MS-PBEl gives N1 Zr4 in Cmmm a density of electronic states g(E) within roughly 0.2 eV on either side of the Fermi level of 0.639 states/eV per atom. r2SCAN gives Cr7 Mo1 in I4/mmm ((001) biaxial strain, ε$_∥$ = +2%, ε$_⊥$ = 0) a density of electronic states g(E) within roughly 0.2 eV on either side of the Fermi level of 0.636 states/eV per atom, a strain energy E$_s$ of 18.75 meV per atom and a ⟨σ$_∥$⟩ (tension positive) of 12.04 GPa. HSE06 gives Mo2 O3 in R$\bar{3}$c (ε_[11$\bar{2}$0] = +1.5%, uniaxial) a density of electronic states g(E) within roughly 0.2 eV on either side of the Fermi level of 0.106 states/eV per atom. r²SCAN+SOC predicts that VRh in P4/mmm has a density of electronic states g(E) within roughly 0.2 eV on either side of the Fermi level of 1.042 states/eV per atom. TM gives As2 B3 In1 Sb2 in Amm2 (biaxially strained by -3% in the (001) plane) (remark: doubtful: it relaxed to a cell whose proportions differ from the given one's by over 8%) a density of electronic states g(E) within roughly 0.2 eV on either side of the Fermi level of 0.188 states/eV per atom, a strain energy E$_s$ of 16.11 meV per atom and a ⟨σ$_∥$⟩ (tension positive) of -4.973 GPa. r²SCAN-L gives Se1 Ta2 in P4/nmm (under uniaxial strain of +2.4% in the [100] direction, other dimensions fixed) a density of electronic states g(E) within roughly 0.2 eV on either side of the Fermi level of 0.589 states/eV per atom. OFR2 predicts that L12 TiIr3 in Pm-3m (at 20 GPa) has a density of electronic states g(E) within roughly 0.2 eV on either side of the Fermi level of 0.621 states/eV per atom and an average electron speed at the Fermi level of 5.154 10⁵ m/s. rev-vdW-DF2 predicts that Rh7 Ta1 in Fm$\bar{3}$m has a density of electronic states g(E) within roughly 0.2 eV on either side of the Fermi level of 1.014 states/eV per atom.